* Al8Pd3Pt3 [P2/m, #10]: PET-OMat-S (machine-learned potential) bulk elastic modulus 99 GPa
* MnNi7 [Cmmm, #65]: PET-OMat-S (machine-learned potential) min. optical phonon freq. at Γ (imag. as negative) 147.6 cm^-1
* Co2PdPt4 [I4mm, #107], at the lattice parameters of Co2PdNi4: PBEsol net magnetization 0.53 μB per atom
* Ru5Ni2Sn4 [P3m1]: PET-OMat-S (machine-learned potential) min. optical phonon freq. at Γ (imag. as negative) 41.61 cm^-1